DFT results

compound; case; functional; remark; result
gaseous SiH(NH2)⁻; doublet, anion of: amidohydridosilicon; ωB97X-D3(BJ); "more diffuse functions might bind the anion more; the ion is at best metastable"; "zero-point vibrational energy 0.852 eV; harmonic frequency of the softest vibrational mode 327 1/cm; maximum harmonic vibrational wavenumber 3644 1/cm"
gaseous TiH3; name: titanium trihydride; ωB97X-D3(BJ); -; zero-point vibrational energy 0.405 eV
gaseous Ru(Me-amd); name: (N,N'-dimethylacetamidinato)ruthenium; ωB97X-D3(BJ); a ground state's spin is unsure; zero-point vibrational energy 3.560 eV
gaseous Co(acac)2⁺; quintet, cation of: bis(acetylacetonato)cobalt; ωB97X-D3(BJ); -; zero-point vibrational energy 6.187 eV
gaseous GaHBr2⁻; doublet, anion of: dibromohydridogallium; ωB97X-D3(BJ); -; zero-point vibrational energy 0.208 eV
gaseous SiCl3(NMe2)⁺; doublet, cation of: trichloro(dimethylamino)silane; ωB97X-D3(BJ); -; zero-point vibrational energy 2.386 eV
gaseous HfCp2Cl2⁺; doublet, cation of: dichlorobis(cyclopentadienyl)hafnium; ωB97X-D3(BJ); -; zero-point vibrational energy 4.682 eV
gaseous WCl2(OH)⁺; triplet, cation of: dichloro(hydroxo)tungsten; ωB97X-D3(BJ); a ground state's spin is unsure; "zero-point vibrational energy 0.413 eV; harmonic frequency of the softest vibrational mode 57 1/cm; maximum harmonic vibrational wavenumber 3817 1/cm"
gaseous LuMe3; name: trimethyllutetium; ωB97X-D3(BJ); -; zero-point vibrational energy 2.713 eV
gaseous LiMe; name: methyllithium; ωB97X-D3(BJ); -; "zero-point vibrational energy 0.911 eV; harmonic frequency of the softest vibrational mode 444 1/cm; maximum harmonic vibrational wavenumber 3059 1/cm"
gaseous ZrMe; name: methylzirconium; ωB97X-D3(BJ); a ground state's spin is unsure; "zero-point vibrational energy 0.890 eV; harmonic frequency of the softest vibrational mode 322 1/cm; maximum harmonic vibrational wavenumber 3100 1/cm"
gaseous ScH2(NH2)⁺; doublet, rearranged, cation of: amidodihydridoscandium; ωB97X-D3(BJ); -; "zero-point vibrational energy 1.150 eV; maximum harmonic vibrational wavenumber 3560 1/cm"
gaseous RuOCl4⁺; doublet, rearranged, cation of: tetrachlorooxoruthenium; ωB97X-D3(BJ); -; "zero-point vibrational energy 0.233 eV; harmonic frequency of the softest vibrational mode 48 1/cm; maximum harmonic vibrational wavenumber 1090 1/cm"
gaseous MoCp2Br2⁺; doublet, cation of: dibromobis(cyclopentadienyl)molybdenum; ωB97X-D3(BJ); -; zero-point vibrational energy 4.790 eV
gaseous SnBr2I⁻; singlet, anion of: dibromoiodotin; ωB97X-D3(BJ); -; zero-point vibrational energy 0.049 eV
gaseous GaBr3(C2H4)⁺; doublet, cation of: tribromo(ethylene)gallium; ωB97X-D3(BJ); -; zero-point vibrational energy 1.541 eV
gaseous ZnEt(CF3)⁺; doublet, cation of: ethyl(trifluoromethyl)zinc; ωB97X-D3(BJ); -; zero-point vibrational energy 2.070 eV
gaseous WBr4⁻; quartet, anion of: tungsten tetrabromide; ωB97X-D3(BJ); -; "zero-point vibrational energy 0.076 eV; harmonic frequency of the softest vibrational mode 22 1/cm; maximum harmonic vibrational wavenumber 264 1/cm"
gaseous MoF5(SMe)⁺; doublet, cation of: pentafluoro(methanethiolato)molybdenum; ωB97X-D3(BJ); -; zero-point vibrational energy 1.397 eV
gaseous AlMe(NCO); name: (isocyanato)(methyl)aluminium; ωB97X-D3(BJ); -; "zero-point vibrational energy 1.331 eV; harmonic frequency of the softest vibrational mode 64 1/cm; maximum harmonic vibrational wavenumber 3160 1/cm"
gaseous OsO2F; name: fluorodioxoosmium; ωB97X-D3(BJ); -; zero-point vibrational energy 0.217 eV
gaseous Pd(CO)2; name: dicarbonylpalladium; ωB97X-D3(BJ); -; "zero-point vibrational energy 0.393 eV; harmonic frequency of the softest vibrational mode 22 1/cm; maximum harmonic vibrational wavenumber 2240 1/cm"
gaseous GaMe2(OEt); name: ethoxodimethylgallium; ωB97X-D3(BJ); -; zero-point vibrational energy 3.879 eV
gaseous InH(NMe2)⁺; singlet, cation of: (dimethylamido)hydridoindium; ωB97X-D3(BJ); -; zero-point vibrational energy 2.422 eV